We ran RPBE//rev-vdW-DF2 on *CH₃C(CH)CHC(CH₂)CH₃ + *O → *CH₃C(C)CHC(CH₂)CH₃ + *OH on Ru(0001) and found that its ΔE‡ from the separately adsorbed reactants is 1.39 eV. When *CH₃C(O)₂CHC(CH₃)O + *O → *CH₃C(O)₂CHC(CH₂)O + *OH on Mo(111) is calculated with RPBE//rev-vdW-DF2, the ΔE‡ from the separately adsorbed reactants is 0.47 eV. We ran optB88-vdW//rev-vdW-DF2 on the reaction Ir(C2H4)2(acac)* + O* → Ir(CH3C(O)CC(CH3)O)(C2H4)2* + OH* on Ir(111) (acac: acetylacetonate) (remark: the same calculation in rev-vdW-DF2 missed its lab check; the barrier may be too low, as DFT didn't follow the whole path) and found that its ΔE‡ from the separately adsorbed reactants is 1.49 eV.